Simulation summary

reaction Mo(N(CH3)2)4* → Mo(N(CH3)2)3* + N(CH3)2* on Si-terminated tetragonal MoSi2(112) precovered with 3.6 N(CH3)2 per nm², slab cell with a surface area of 1.65 nm² by harmonic transition-state theory on rev-vdW-DF2 (remark: this method missed its lab check on clean surfaces' barriers; may be too fast, as any rise to the separated fragments isn't counted) -> base-10 logarithm of the forward reaction rate constant in s⁻¹ at 200 °C -4.2, base-10 logarithm of the forward reaction rate constant in s⁻¹ at 300 °C -1.5, base-10 logarithm of the forward reaction rate constant in s⁻¹ at 400 °C 0.4, base-10 logarithm of the reaction probability per incident gas molecule at 300 °C, if not blocked by the layer -14.1
tetragonal (P42/nmc) ZrO2 with Ba on 3.12% of the cation sites and W on 3.12% of the cation sites, stress-free, one quasi-random Zr30BaWO64 cell by r2SCAN+rVV10 (remark: not checked against measurements) -> Hill-averaged bulk modulus 171 GPa, modulus of rigidity (Hill average) 59 GPa
bixbyite yttria, F at the O position next to an Y vacancy (F_{O}–V_{Y}), charge -1, spin 1/2, on the Y site with 6 O at a mean 2.28 Å, about C1 symmetry, nucleus: Y with 6 O at 2.11 to 2.40 Å, 2.4 Å from the atom with the most spin by PBEsol on HSE06 geometries (remark: this charge is never the stable one) -> ∫(ρ↑ − ρ↓) dV over the atom's Voronoi cell -0.006 electrons
(CH3)2NNH2* dissociation to N(CH3)2* + NH2* on Ru(0001) with 1.9 chd/nm² preadsorbed, 1.59 nm² cell, chd: 1,3-cyclohexadiene by harmonic transition-state theory on rev-vdW-DF2 (remark: this method missed its lab check on clean surfaces' barriers; may be too fast, as any rise to the separated fragments isn't counted) -> base-10 logarithm of the forward reaction rate constant in s⁻¹ at 200 °C 10.9, base-10 logarithm of the forward reaction rate constant in s⁻¹ at 300 °C 11.3, base-10 logarithm of the forward reaction rate constant in s⁻¹ at 400 °C 11.6
(111)-oriented germanium in which every top surface atom carries one H atom, etch step (*Ge)SiI3 + H(g) → *Ge• + SiHI3(g) (H• breaking the last Si-Ge back bond, from the Si side), A_cell = 1.25 nm² by HSE06-D3(BJ)//r2SCAN+rVV10 (remark: this method missed its lab check on barriers; a lower path may exist; a state is metallic, and so sensitive to the k-mesh; any barrier to the etchant's arrival is left out; for an etchant aimed at that atom, though a free one may go elsewhere; its electronic state is in doubt; semilocal DFT tends to lower or remove radicals' barriers) -> Ea from the start of the path -0.02 eV
oxidative addition of CH3CH2I to Rh(hfac)(CO)2 in the gas phase, giving Rh(C2H5)(hfac)I(CO)2, hfac: hexafluoroacetylacetonate by PBE0-D3(BJ)//ωB97X-D3(BJ) (remark: the same calculation in ωB97M-V missed its lab check on transition metals' reaction enthalpies) -> enthalpy of reaction at 298 K -7.1 kJ mol⁻¹
IrCl adsorbed on the I-precovered (3.9 nm⁻²), Al/Ir-terminated IrAl(110) surface, slab cell with a surface area of 1.02 nm² by rev-vdW-DF2 -> d(Ir_ads–Al_surf), shortest 2.37 angstrom, shortest bond between an Ir atom of the adsorbate and an Ir atom of the surface 2.79 angstrom, d(Cl_ads–Ir_surf), shortest 2.50 angstrom, Ir–Cl bond length in the adsorbate 2.32 angstrom
amorphous oxide of Ga and Zn in the atomic ratio 1:1, O atom (bonded to 1 Ga and 3 Zn; 2.93 Å from the defect) at an O vacancy with one H 2.8 Å away (charge -1; as H on metal; the missing O was bonded to 2 Ga and 1 Zn; the metals nearest to the vacant site are Ga at 1.5 Å, Zn at 1.9 Å, Ga at 2.1 Å, Zn at 3.3 Å and Ga at 3.4 Å) by LAK on r2SCAN geometries (remark: such values missed their lab check; a learned potential made the glass; metals trap two of the electrons; the sign means little, as η is near 1) -> ¹⁷O QCC (C_Q) -2.99 MHz